DFT results

crystal; space group; theory; mean density of states in a window of roughly ±0.4 eV centred on EF [states/eV per atom]
Ti2C; P-3m1; r2SCAN+SOC; 0.781
InSr2Si; Amm2; PBEsol+SOC; 0.461